Simulation summary

SnGe$_{2}$O$_{6}$ (C222)
functional: rigid-ion Morse (force field)
volume per atom: 19 A^3/atom

MnP-type RuAs, -2% strain applied along the [001] axis
functional: SCAN
average DOS within approximately ±0.2 eV of the Fermi level: 0.739 states/eV per atom

L12 Pd$_{3}$Fe (Pm-3m), biaxial ε$_{∥}$ = -2.4%, (001) plane
functional: MEAM (force field)
volume per atom: 14 A^3/atom

CaPbHf$_{2}$O$_{6}$ (P4/mmm)
functional: SevenNet-0+D3(BJ) (machine-learned potential)
volume per atom: 14 A^3/atom

B$_{4}$N$_{3}$P (P-6m2)
functional: DFT-LDA
ΔH$_{f}$: -0.5 eV atom⁻¹

SrPbHfTiO$_{6}$ (Pmm2), -2.4% strain applied along the [100] axis
functional: GGA-PBE
theoretical smallest direct gap: 2.822 eV

NbW$_{3}$S$_{8}$ (Cm), -3% strain applied along the [010] axis
functional: DFT-LDA
average DOS within approximately ±0.4 eV of the Fermi level: 0.324 states/eV per atom

Ti2RuFeO6 (R3)
functional: CHGNet 0.3.0 (machine-learned potential)
volume per atom: 11 A^3/atom

AuSbAsCl (P3m1), 6 GPa
functional: r2SCAN+rVV10
average DOS within approximately ±0.4 eV of the Fermi level: 0.369 states/eV per atom

MgHg$_{3}$S$_{2}$Se$_{2}$ (Cm)
functional: GGA-PBEsol
mean bond length between the Hg site and its 4 nearest neighbours: 2.598 Å

GaAlN2 (P3m1), +2% biaxial strain in the (11-20) plane, other dimensions held
functional: PBE+D3
theoretical band-gap energy: 2.4 eV

TiRu3Al2 (P-3m1)
functional: GGA-PBEsol
average DOS within approximately ±0.2 eV of the Fermi level: 0.618 states/eV per atom